First-principles data

amorphous SiO$_2$ surface with 2.1 trimethylsiloxy and 2.1 OH groups per nm², band of the antisymmetric Si-O stretch of OH bonded to Si (one mode per cell), 1.5 nm² surface cell / r2SCAN+rVV10 (remark: not checked against measurements; one small patch, and a learned potential made the glass) / out-of-plane IR intensity per cell: 4.8 km/mol
pristine Si(001)(2×1), band of the Si-H stretch of SiH3 bonded to Si (the higher in wavenumber of 2 such; one mode per cell) at the reacting site after the step Si2H6(g) → Si2H5* + H* (at the two atoms of one dimer (bare Si and bare C)), 2.4 nm² surface cell / r2SCAN+rVV10 (remark: not checked against measurements; the product may have lower forms) / out-of-plane IR intensity per cell: 0.8 km/mol
β-Si$_3$N$_4$(10-10) functionalized with NH$_2$ at 4.5/nm² and NH at 4.5/nm², band of the rock of NH2 bonded to Si (one mode per cell) at the reacting site after the step N-H* + SiMe3(NMe2) → N-SiMe3* + HNMe2, 1.3 nm² surface cell / GGA-PBEsol (remark: not checked against measurements; the product may have lower forms) / out-of-plane IR intensity per cell: 14 km/mol
pristine Mo(110) slab, band of the symmetric stretch of H bonded to B and Mo (mixed with the antisymmetric Mo-B stretch of B bonded to four Mo; antisymmetric stretch of H bonded to B and Mo; the 3rd highest in wavenumber of 3 such; one mode per cell) at the reacting site after the step BH3 → BH2* + H*, 1.1 nm² surface cell / r2SCAN+rVV10 (remark: not checked against measurements; the product may have lower forms) / out-of-plane IR intensity per cell: 0.0 km/mol
a-InGaZnO$_4$ surface at a coverage of 6.9 OH/nm², band of the C-H stretch of CH bonded to two C and O (one mode per cell) at the reacting site after the step O-AlMe(OiPr)* + H2O → O-Al(OH)(OiPr)* + CH4 (earlier: AlMe2(OiPr) monomer binds at O-H and loses Me as CH4), 1.2 nm² surface cell / GGA-PBEsol (remark: not checked against measurements; one small patch, and a learned potential made the glass; the product may have lower forms) / out-of-plane IR intensity per cell: 0.1 km/mol
clean monoclinic HfO$_2$(-111) surface, band of the C-H stretch of CH3 bonded to N (the lower in wavenumber of 2 such; one mode per cell) at the reacting site after the step SiMe2(NMe2)2 → SiMe2(NMe2)* + NMe2*, 1.3 nm² surface cell / r2SCAN+rVV10 (remark: not checked against measurements; the product may have lower forms) / out-of-plane IR intensity per cell: 4.8 km/mol
pristine Ru(0001) slab, band of the skeletal bend at C bonded to O, two Ru and W (mixed with the skeletal bend at Ru bonded to C, O and 9 Ru; the 3rd highest in wavenumber of 3 such; one mode per cell) at the reacting site after the step W(CO)6 → W(CO)5* + CO*, 1.0 nm² surface cell / GGA-PBEsol (remark: not checked against measurements; the product may have lower forms) / out-of-plane IR intensity per cell: 1.9 km/mol